## η-Zr₃Zn₃O
r²SCAN+rVV10 results
shear modulus: 82 GPa
Young's modulus: 204 GPa

## ScIr7 (Fm-3m)
r2SCAN meta-GGA results
shear modulus: 200 GPa
Young's modulus: 498 GPa

## La₂Ni₂Si (Immm)
r2SCAN meta-GGA results
shear modulus: 21 GPa
Young's modulus: 58 GPa

## LiYZn₁₇ (R3m)
r2SCAN meta-GGA results
shear modulus: 45 GPa
Young's modulus: 116 GPa

## NiMo₁₇N₃₆ (R3m)
r2SCAN meta-GGA results
shear modulus: 200 GPa
Young's modulus: 501 GPa

## MgMo₃S₄ (P-1)
r2SCAN meta-GGA results
shear modulus: 50 GPa
Young's modulus: 127 GPa

## YbB₁₂ (Fm-3m)
r²SCAN+rVV10 results
shear modulus: 205 GPa
Young's modulus: 468 GPa

## PrPaO₄ (I4₁/amd)
r2SCAN meta-GGA results
shear modulus: 63 GPa
Young's modulus: 172 GPa

## CeCoGa (C2/m)
r2SCAN meta-GGA results
shear modulus: 48 GPa
Young's modulus: 122 GPa

## Cu₃Sn₄ (C2/m)
r²SCAN+rVV10 results
shear modulus: 30 GPa
Young's modulus: 81 GPa

## Rb₂CaBr₄ (I4/mmm)
r²SCAN+rVV10 results
shear modulus: 8 GPa
Young's modulus: 21 GPa

## ErPdP (Pnma)
r2SCAN meta-GGA results
shear modulus: 68 GPa
Young's modulus: 174 GPa

## Sr₄Zr₃O₁₀ (Pbca)
r2SCAN meta-GGA results
shear modulus: 73 GPa
Young's modulus: 187 GPa

## KIn5Se8 (C2/m)
r²SCAN+rVV10 results
shear modulus: 17 GPa
Young's modulus: 45 GPa

## Nd₂MgNi₂ (P4/mbm)
r2SCAN meta-GGA results
shear modulus: 25 GPa
Young's modulus: 67 GPa

## Rb₂Hf₃Te₆ (C2/m)
GGA-PBEsol results
shear modulus: 17 GPa
Young's modulus: 44 GPa

## CaGeN (P4/nmm)
r²SCAN+rVV10 results
shear modulus: 59 GPa
Young's modulus: 146 GPa

## CeCu₄Al₈ (I4/mmm)
r²SCAN+rVV10 results
shear modulus: 72 GPa
Young's modulus: 179 GPa

## Li2Mg6Cu (P-3m1)
r2SCAN meta-GGA results
shear modulus: 28 GPa
Young's modulus: 68 GPa

## Y₂W₃Si₄ (Pnma)
r2SCAN meta-GGA results
shear modulus: 110 GPa
Young's modulus: 273 GPa

## layered perovskite Sr₂MoO₄ (I4/mmm)
GGA-PBEsol results
shear modulus: 74 GPa
Young's modulus: 192 GPa

## MgCd₂Se₃ (Cmc2₁)
r²SCAN+rVV10 results
shear modulus: 15 GPa
Young's modulus: 41 GPa

## ZrTaC₂ (I4₁/amd)
r²SCAN+rVV10 results
shear modulus: 211 GPa
Young's modulus: 508 GPa

## Ti₃Co₄Cu (P4/mmm)
r2SCAN meta-GGA results
shear modulus: 91 GPa
Young's modulus: 231 GPa

## Bi₂MgMnO₆ (P2₁/c)
r2SCAN meta-GGA results
shear modulus: 71 GPa
Young's modulus: 179 GPa

## ZrTe₄ (P4/mcc)
r²SCAN+rVV10 results
shear modulus: 25 GPa
Young's modulus: 58 GPa

## BiRuTe (P2₁/c)
r²SCAN+rVV10 results
shear modulus: 69 GPa
Young's modulus: 172 GPa

## Ba₂YMoO₆ (Fm-3m)
r2SCAN meta-GGA results
shear modulus: 72 GPa
Young's modulus: 186 GPa

## BaNd2ZnO5 (I4/mcm)
r²SCAN+rVV10 results
shear modulus: 71 GPa
Young's modulus: 181 GPa

## RbNa2NbO4 (I-42m)
r2SCAN meta-GGA results
shear modulus: 20 GPa
Young's modulus: 51 GPa

## Cu₄Al₃ (R-3)
r2SCAN meta-GGA results
shear modulus: 50 GPa
Young's modulus: 135 GPa

## La₅AsSe₄ (I4/mmm)
r²SCAN+rVV10 results
shear modulus: 38 GPa
Young's modulus: 98 GPa